Simulation summary

Crystal, Symmetry, System, Theory, Remark, Surface energy [J/m2]
(100)-oriented MoAl surface, P4/nmm, d_slab = 9.6 Å, WC, doubtful: it includes the strain energy of another functional's geometry, 2.78
yttrium niobate (YNbO₄), P2/c, "(010)-oriented surface, d_slab = 5.4 Å", r2SCAN+D3(BJ), -, 1.63
CoAg3Cu2, P3m1, "(11-20) surface, 5.4 Å film", BEEF-vdW, doubtful: it includes the strain energy of another functional's geometry, 0.97
(11-20)-oriented Y₂Cu₂GeSn surface, P3m1, d_slab = 8.7 Å, r2SCAN, -, 1.45
Sc3Se, Cmcm, "(001) surface, 8.5 Å film", r2SCAN+D3(BJ)-ATM+SOC, -, 1.68
(10-10)-oriented Co₅Ni surface, P-62m, d_slab = 7.4 Å, PET-OMat-S (machine-learned potential), -, 2.61
In2AsSb, I-42d, "(110) surface, 8.9 Å film", r2SCAN+SOC, doubtful: it includes the strain energy of another functional's geometry, 0.49
(010)-oriented YAsSe surface, Pnma, d_slab = 3.9 Å, r2SCAN, -, 0.57
(100)-oriented YPdAuAg surface, I-4m2, d_slab = 6.2 Å, SevenNet-0 (machine-learned potential), -, 0.87
(11-20)-oriented V₂AlN surface, P6₃/mmc, d_slab = 4.3 Å, HSEsol, doubtful: it includes the strain energy of another functional's geometry, 2.37
rubidium iodate (RbIO₃), Pmn2₁, "(100)-oriented surface, d_slab = 12.6 Å", LDA, doubtful: it includes the strain energy of another functional's geometry, 0.32
(11-20)-oriented Sc₄GaC₂Sb surface, P-6m2, d_slab = 8.3 Å, vdW-DF3-opt2, doubtful: it includes the strain energy of another functional's geometry, 1.53
TaRhAl2, P4/mmm, "(110) surface, 4.1 Å film", PET-MAD-S 1.6 (machine-learned potential), -, 2.06
(010)-oriented MgCd₂SSe₂ surface, Imm2, d_slab = 12.6 Å, PBEsol, -, 0.35
(110)-oriented V₂MoCr surface, Fm-3m, d_slab = 12.6 Å, LDA, doubtful: it includes the strain energy of another functional's geometry, 3.17
(100)-oriented Ga₂STe₂ surface, Imm2, d_slab = 6.2 Å, PET-OMAD-S (machine-learned potential), -, 0.38
(010)-oriented SrCuInSe₃ surface, P2₁/m, d_slab = 10.1 Å, HISS+SOC, doubtful: it includes the strain energy of another functional's geometry, 0.43
(110)-oriented Fe₄Ir surface, I4/m, d_slab = 13.7 Å, TM, doubtful: it includes the strain energy of another functional's geometry, 3.29
WMoPt4, P4/mmm, "(110) surface, 3.9 Å film", r2SCAN, -, 2.51
(001)-oriented HfTiGe surface, I4/mmm, d_slab = 22.1 Å, MACE-MPA-0 (machine-learned potential), -, 1.72
diiron boride (Fe₂B), I4/mcm, "(100)-oriented surface, d_slab = 10.0 Å", r2SCAN, doubtful, 3.36
Ni7Zn3, C2/m, "(010) surface, 5.4 Å film", PBEsol, -, 2.22
(100)-oriented Mn₅Co₂ surface, C2/c, d_slab = 10.7 Å, MACE-MPA-0 (machine-learned potential), -, 2.63
(10-10)-oriented LaRhGa surface, P-62m, d_slab = 12.3 Å, HSE06, doubtful: it includes the strain energy of another functional's geometry, 1.09
silver metagermanate (Ag₂GeO₃), Cmc2₁, "(100)-oriented surface, d_slab = 14.5 Å", MACE-MPA-0 (machine-learned potential), -, 0.19
(100)-oriented In₂Ga₂BAs₅ surface, I-4m2, d_slab = 4.0 Å, optB88-vdW, doubtful: it includes the strain energy of another functional's geometry, 0.53
Pd2Bi, Cmc21, "(010) surface, 18.2 Å film", HSE03, doubtful: it includes the strain energy of another functional's geometry, 0.86
(110)-oriented Sc₂RuIr surface, Fm-3m, d_slab = 6.7 Å, PBEsol, -, 2.28
(110)-oriented Ta₂WAl surface, P4/mmm, d_slab = 9.4 Å, HSE06, doubtful: it includes the strain energy of another functional's geometry, 2.45
mercury selenide (HgSe), Pmn2₁, "(110)-oriented surface, d_slab = 7.8 Å", r2SCAN, doubtful: it includes the strain energy of another functional's geometry, 0.04
(110)-oriented PbSn₂SSe₂ surface, I4/mmm, d_slab = 8.9 Å, r2SCAN, doubtful: it includes the strain energy of another functional's geometry, 0.27
SrSn5, Immm, "(010) surface, 6.9 Å film", PBEsol, -, 0.71